Computed values

crystal	space group	case	theory	formation enthalpy [eV/atom]
GaAcO3	Pm-3m	-	DFT-r2SCAN	-2.96
CuBe2O2F	Cmc21	-	DFT-r2SCAN	-2.30
Pr2O2Te	I4/mmm	-	DFT-r2SCAN	-3.16
AlHF2	C2/c	-	r²SCAN+rVV10	-2.60
LiGdO2	Pnma	-	DFT-r2SCAN	-3.07
Ag11Sb	C2/m	-	DFT-r2SCAN	0.03
MgRh2Te4	C2/m	-	DFT-r2SCAN	-0.56
Sr4CdRe2O12	P-1	-	DFT-r2SCAN	-2.43
Th2H(NH2)N2	Cm	-	r²SCAN+rVV10	-1.22
ThSiTe	Pmma	no spin	DFT-r2SCAN	-1.01
Tl2Pb5Bi2Te10	R-3m	-	DFT-r2SCAN	-0.37
Ca2AsCl	R-3m	-	r²SCAN+rVV10	-1.95